DFT results

| crystal | space group | system | method | theoretical direct band gap [eV] |
|---|---|---|---|---|
| magnesium cadmium sulfide MgCdS2 | R-3m, rhombohedral | (11-20) surface plane, 7.6 Å thick film | HSE06@PBE | 1.854 |